DFT results

| crystal | space group | method | mean atomic volume [Å³/atom] |
|---|---|---|---|
| In3AlAs3P | P4/mmm | DFT-r2SCAN | 21.3 |